With r2SCAN-D4/SMD//B3LYP-D4 with no outer waters and a literature proton hydration energy, we obtain for the reaction [MoO$_{2}$(C$_{6}$H$_{5}$O$_{2}$)$_{2}$] + H$_{2}$O ⇌ [MoO$_{2}$(C$_{6}$H$_{4}$O$_{2}$)(C$_{6}$H$_{5}$O$_{2}$)(H$_{2}$O)]⁻ + H⁺ in aqueous solution (ligand, in any protonation state: catecholate) (remark: the same calculation in ωB97M-V/SMD missed its lab check; the method's mean absolute error on like measurements is 4.0 log units) a negative base-10 logarithm of the acid dissociation constant at 25 °C of -2.2. With DD-PBE0 on HSE06 geometries, we obtain for substitutional aluminum on the hafnium site paired with substitutional tungsten on the hafnium site in monoclinic HfO$_{2}$ (charge -1, spin 1, about C1 symmetry, nucleus: W with 7 O at 2.04 to 2.20 Å, part of the defect and with the most spin) (remark: transition-metal guests' couplings missed their lab check; much of the isotropic part may be the PAW potential's error; the PAW potential made test molecules' isotropic parts too large; the orbital term is left out, and may be large; the isotropic part lacks core polarization) an isotropic hyperfine parameter a for ¹⁸³W of -199 MHz. Calculations on Ta_Cu substitution at the (112)[1-10] STGB in θ-CuAl$_{2}$ (1.21 solute atoms/nm²) with LAK + Landauer transport (remark: the same calculation in r2SCAN missed its lab check on pure metals' clean boundaries; may include another fault beside the boundary; a lower structure may exist; may not be converged) yield a Δγ$_{GB}$ (specific resistance change from the clean GB) of 0.287 fΩ m², a RA of 0.900 fΩ m², a mean electron reflection probability of 46.7 % and an area-normalized Landauer conductance of 0.5192 ×10¹⁵ S/m². With LAK on r2SCAN geometries, we obtain for an O atom (bonded to 2 In and 2 Zn; 2.98 Å from the defect) at interstitial H (charge -1; as H on metal; nearest metals Zn at 1.7 Å, Zn at 1.7 Å, Zn at 2.5 Å, Zn at 2.7 Å and In at 3.0 Å) in amorphous indium gallium zinc oxide with an atomic ratio of In:Ga:Zn = 2:1:3 (remark: such values missed their lab check; a learned potential made the glass; usually not the lowest form at this charge; includes a lasting rearrangement of the glass) a nuclear quadrupole coupling constant C_Q of ¹⁷O of 2.31 MHz.